- MgZnSe₂ [R-3m, rhombohedral], at 1.5 gigapascals: HSE06@PBE calculated band gap 1.1 eV
- SnTeO₄ [Cmmm, orthorhombic], at 5 gigapascals: PBEsol volume 13 Å³ per atom
- PdNiSi₂ [Pmn2₁, orthorhombic]: optB88-vdW volume 14 Å³ per atom
- α-rhombohedral B: r²SCAN calculated band gap 1.6 eV; vs lab value: B (β, R-3m): band gap 1.5 eV (300 K)
- Hf₃CN₂ [C2/m, monoclinic], 39% unlike-species pairs, C2/m ordering: PET-OMAD-S (machine-learned potential) energy relative to the C2/m order with 44% unlike pairs 6.723 meV/atom
- Sn₂AsPCl₂, two-dimensional (2D) nanosheet: PBEsol+D3(BJ) calculated band gap 1.5 eV
- Ba₂SnTiO₆ [P4/mmm, tetragonal], P4/mmm starting geometry: r²SCAN calculated band gap 3.0 eV
- YSc₃InN₅ [Cm, monoclinic]: PBE volume 13 Å³ per atom